DFT results

- bare TiN(100), N atom (bonded to N and 2 Ti of the surface) of reacted NF3 (split into N (on N and Ti) and 3 × F (on Ti)), coverage 0.86 per nm²: r²SCAN ΔSCF on r²SCAN+rVV10 geometries (remark: its lab check passed, but had no case like this; other products may be lower) N 1s core-level binding energy (CLBE, Fermi-level reference, aligned to one measured peak) 397.01 eV, ΔBE(N 1s) vs. the substrate peak -0.21 eV, initial-state N 1s chemical shift referenced to the substrate signal -0.11 eV, final-state component of the N 1s CLS (referenced to the substrate line) -0.10 eV
- amorphous SiO2 with 4.1 OH groups/nm², N atom (in C8H25MoN4; bonded to H, 2 C and Mo) of reacted Mo(NMe2)4 (turned into C8H25MoN4 (with H from the slab, on O)), coverage 0.69 per nm²: HSE06 ΔSCF on r²SCAN+rVV10 geometries (remark: its lab check passed, but had no case like this; one small patch, and a learned potential made the glass; the surface is metastable, as it has a lower form; other products may be lower) N 1s binding energy (referenced to the vacuum level of the adsorbate-free surface, calibrated to one measured line) 404.99 eV
- β-Si3N4(0001) with 6.0 NH2 and 6.0 NH per nm², surface N atom (bonded to 2 H and 2 Si; donating 2 H bonds to N; 1.4 Å below the adsorbate-free surface's top heavy atom) beside intact adsorbed GeCl4, coverage 0.67 per nm²: r²SCAN ΔSCF on r²SCAN+rVV10 geometries (remark: its lab check passed, but had no case like this; a bond of the surface opens) N 1s binding energy (referenced to the vacuum level of the adsorbate-free surface, calibrated to one measured line) 402.89 eV, ΔBE(N 1s) vs. the substrate peak 2.47 eV, initial-state N 1s chemical shift referenced to the substrate signal 1.97 eV, final-state component of the N 1s CLS (referenced to the substrate line) 0.50 eV
- amorphous HfO2 with 6.7 OH groups/nm², N atom (bonded to N and C, and to Hf of the surface) of intact adsorbed benzotriazole, coverage 0.84 per nm²: HSE06 ΔSCF on r²SCAN+rVV10 geometries (remark: its lab check passed, but had no case like this; one small patch, and a learned potential made the glass) N 1s binding energy (referenced to the vacuum level of the adsorbate-free surface, calibrated to one measured line) 404.77 eV
- clean CoSi2(111) with the surface stacking sequence Si/Co/Si, N atom (in C6H18N3Si; bonded to 2 C and Si, and to Si of the surface; one of 2 alike) of reacted SiH(NMe2)3 (split into C6H18N3Si (on Co and Si) and H (on Co)), coverage 0.91 per nm²: PBEsol ΔSCF on r²SCAN+rVV10 geometries (remark: its lab check passed, but had no case like this; other products may be lower) N 1s core-level binding energy (CLBE, Fermi-level reference, aligned to one measured peak) 399.75 eV
- Ru(0001) fully covered with fcc-site H, N atom (bonded to 2 H and N, and to Ru of the surface) of intact adsorbed N2H4, coverage 0.99 per nm²: r²SCAN ΔSCF on r²SCAN+rVV10 geometries N 1s core-level binding energy (CLBE, Fermi-level reference, aligned to one measured peak) 400.33 eV